First-principles data

When a (110)-oriented ordered Zr$_{0.8}$Ti$_{0.2}$In surface (space group P4/mmm) (6.5 Å thick) is calculated with HSE06, the calculated band gap is 0.00 eV.
When Si substituting for As (site 2 of 3) in Ga2AlAs3 (space group C2) (1 in 24) is calculated with r²SCAN (remark: doubtful), the substitution energy is 1.79 eV.
When Ta$_{3}$NbCr$_{3}$ (space group P$\bar{6}$m2) is calculated with HSE06, the formation energy is 0.43 eV/atom.
When the neutral silver self-interstitial in KAgZrF$_{6}$ (space group P312) (27 atoms per supercell) is calculated with HSE06, the largest shift of a host atom is 1.690 Å.
We ran r²SCAN on a neutral vacant zinc site (next to 8 Ni and 4 Zn) in Ni$_{6}$AuZn$_{5}$ (space group P2/m) (24 atoms per supercell) and found that its mean outward shift of the defect site's first shell of neighbours is -0.042 Å and its largest shift of a host atom is 0.070 Å.
We ran r2SCAN+D3(BJ) on iodine at the tellurium position (site 3 of 5) in ordered Sb$_{2}$Se$_{0.5}$Te$_{2.5}$ (space group Cm) (1-in-15 replacement) (remark: doubtful: it includes the strain energy of another functional's geometry) and found that its substitution energy is -0.03 eV.
We ran LDA on a (100)-oriented HfNb$_{2}$B$_{4}$ surface (space group Immm) (7.9 Å thick) and found that its calculated band gap is 0.00 eV.
We ran PBEsol on a (10$\bar{1}$0)-oriented AuCrTe$_{2}$ surface (space group R$\bar{3}$m) (3.4 Å thick) and found that its density of states within about 0.2 eV of the Fermi level is 0.489 states/eV per atom, its spin polarisation near the Fermi level is 71.49 % and its largest spin moment on one atom is 3.362 μB.
When a neutral vacant gold site (12-fold site) in Au$_{7}$AgSn$_{2}$Sb$_{2}$ (space group C2/m) (24-site supercell, all Δμ = 0 relative to the elemental phases) is calculated with LDA (remark: doubtful: it includes the strain energy of another functional's geometry), the formation energy is 1.02 eV.
We ran LDA on a neutral vacant oxygen site (site 2 of 4) in ordered Hf$_{0.5}$Ti$_{0.5}$GeO$_{4}$ (space group Imm2) (24-site supercell, all Δμ = 0 relative to the elemental phases) (remark: doubtful: it includes the strain energy of another functional's geometry) and found that its formation energy is 4.78 eV.
When antimony at the phosphorus position in Ag$_{5}$PO$_{4}$Te (space group P4/nmm) (1-in-4 replacement) is calculated with r²SCAN, the lattice constant a is 7.083 Å, the lattice constant c is 7.365 Å, the mean distance from the doped site to its 4 nearest neighbours is 1.887 Å and the change in volume per atom is 2.500 %.
When NbMo5CN5 (space group Pm) is calculated with HSE06, the calculated band gap is 0.00 eV.
When a (010)-oriented Ni$_{3}$Sb$_{2}$As$_{2}$ surface (space group P2$_{1}$/c) (12.7 Å thick) is calculated with BEEF-vdW (remark: doubtful: it includes the strain energy of another functional's geometry), the surface energy is 0.78 J/m2.
We ran r2SCAN+D3(BJ) on selenium at the chlorine position in Hg$_{3}$As$_{2}$Cl$_{2}$ (space group P$\bar{1}$) (1-in-10 replacement) and found that its lattice constant a is 4.268 Å, its lattice constant b is 5.874 Å, its lattice constant c is 8.296 Å, its mean distance from the doped site to its nearest neighbour is 2.488 Å and its change in volume per atom is -2.145 %.
When SnGe3 (space group P-1) is calculated with HSE06, the density of states within about 0.4 eV of the Fermi level is 0.037 states/eV per atom.
We ran HSE06 on the (110) face of lutetium niobate (LuNbO$_{4}$) (space group C2/m) (11.3 Å thick) and found that its mean distance to the nearest neighbour is 1.927 Å, its distance between the film's outermost nuclei is 10.35 Å and its shortest distance between two atoms is 1.802 Å.